Simulation summary

With r²SCAN + SOC + Boltzmann transport with a constant relaxation time, we obtain for La$_{4}$C$_{2}$Br$_{5}$ in Immm, #71 (r2SCAN-optimized geometry with lattice parameters a < b < c) (remark: the same calculation in r2SCAN missed its lab check on Hall coefficients for a constant mean free path; without dispersion, so weakly bound layers or chains may lie too far apart; a component's sign depends on the scattering that is assumed; may not be converged; so anisotropic that a polycrystal's value can lie far from the mean; numerically unsure, as it hardly conducts in one direction) an ordinary weak-field Hall coefficient at 295 K (negative if electron-like) (field along a) of -78.3 ×10⁻¹⁰ m³/C, an ordinary weak-field Hall coefficient at 295 K (negative if electron-like) (field along b) of -18.4 ×10⁻¹⁰ m³/C, an ordinary weak-field Hall coefficient at 295 K (negative if electron-like) (field along c) of -23.6 ×10⁻¹⁰ m³/C and an ordinary weak-field Hall coefficient at 295 K (negative if electron-like) (averaged over directions) of -40.1 ×10⁻¹⁰ m³/C.
With HISS, we obtain for an O vacancy near the interface of SiO2 on the polar faces of GaN (0.7 Å into the amorphous SiO2 from interface 1, the Ga face, (0001), of GaN against SiO2, total charge +2, reaction: H in the O vacancy + H on a nearby anion → the vacancy + H2) (remark: one path at one site in one model; the reactants have a lower arrangement; not checked against measurements) a forward barrier of 1.79 eV and a reaction energy (final less initial state) of 0.71 eV.
Calculations on a phosphorus dopant on an oxygen site in alpha-tellurium dioxide with DFT (r2SCAN) (remark: this charge state isn't settled) yield a distance from the P atom to its nearest neighbour, Te (charge -1) of 2.40 Å and a displacement of the P atom from the lattice site (charge -1) of 0.56 Å.
Calculations on the reaction Al* + 3 F* + HBr(g) → Al vacancy + AlF2Br(g) + HF(g) at a top Al atom (originally bonded to 3 F and 3 O) on fluorinated α-Al2O3(0001), with 10.2 F per nm² (in a rebuilt form of the surface, 1.37 nm² cell) with ωB97M-V//r²SCAN+rVV10 (remark: r2SCAN+rVV10 missed its lab check on which materials etch; the starting site has a lower form; the surface has many rebuilt forms, and lower ones may exist) yield an overall reaction energy per atom removed of 4.79 eV.
Calculations on the second transition state in the aqueous cleavage of the Si-Cl bond of SiCl3-Cl by water (3 further explicit waters, in pure water, associative path; at this point: H transfer) with ωB97M-V/SMD//B3LYP-D4 yield a Si-Cl Wiberg bond order (bond to the leaving group) of 0.78, an intrinsic atomic orbital charge on the central Si of 1.26 e and an intrinsic atomic orbital charge on the leaving Cl of -0.39 e.
With DD-r²SCAN, we obtain for P on O's site in InGaZnO4 in P2/m (with its cations ordered, on the O site with 3 In + 1 Zn neighbours at a mean 2.12 Å, net spin 1 μB at charge +6 and 0 μB at charge +5) (remark: it has rearranged away from the named sites; one charge is never the lowest (negative U); an unsure charge correction) a transition level above valence band (+6/+5) of 0.96 eV and a transition level below conduction band (+6/+5) of 3.13 eV.
With hybrid DFT (HSE06), we obtain for interstitial copper in monoclinic hafnium oxide in P2$_{1}$/c, #14 (spin state with total moment 1 μB for defect charge +2 and 0 μB for defect charge +1) (remark: one vibration describes it poorly; the host also self-traps holes; such values missed their lab check) an emission width at 0 K (hole capture at charge +1) of 0.38 eV.
With PBE0-D3(BJ)//ωB97X-D3(BJ), we obtain for the gas-phase dissociative electron attachment e⁻ + TiMeCl3 → TiMeCl2 + Cl⁻ (remark: not checked against measurements) a thermochemical threshold energy at 0 K of 0.64 eV.
Calculations on threefold-coordinated Si atom bonded to two N and one O, close to the Si$_{4}$O$_{5}$N$_{2}$/Si(001) interface (4.1 Å into the amorphous Si4O5N2 from interface 1, total charge 0, reaction: Si-H → bare Si + H on a nearby anion) with DFT (r2SCAN) (remark: one path at one site in one model; an end point may not be fully relaxed; more than one step, with one saddle converged; the path dips below its start; not checked against measurements) yield a forward barrier of 1.70 eV.
Calculations on CCCC(ads) → 2 C2(ads) on Ir(111) with rev-vdW-DF2 yield a C-C distance in the transition state (breaking bond) of 2.22 Å, a magnitude of the transition state's imaginary frequency (rigid slab) of 300 cm-1, a net Bader charge on the adsorbate in the transition state of -1.17 e and a zero-point correction to the forward barrier of -0.09 eV.
Calculations on a gallium vacancy in monoclinic gallium oxide (charge +1, spin 1, on the Ga site with 4 O at a mean 1.84 Å, about C1 symmetry, nucleus: O with 1 O at 1.31 Å and 1 Ga at 2.17 Å, 6.56 Å from the atom with the most spin) with DD-PBE0 on HSE06 geometries (remark: a lower, rearranged state exists; the state is in doubt) yield an isotropic ¹⁷O hyperfine coupling a of -26.6 MHz, an axial ¹⁷O hyperfine coupling b (A∥ = a + 2b) of -50.5 MHz, a quadrupole coupling eQVzz/h of ¹⁷O of 16.0 MHz and a net spin on the atom (in its Voronoi cell) of 0.584 electrons.
With DFT (r2SCAN), we obtain for B on Si's site next to interstitial Cu in α-quartz SiO2 in P3221 (charge +1, C1 symmetry) a mean distance from B to 2 O neighbours (for the defect's B) of 1.400 Å and a net spin moment of 1 μB.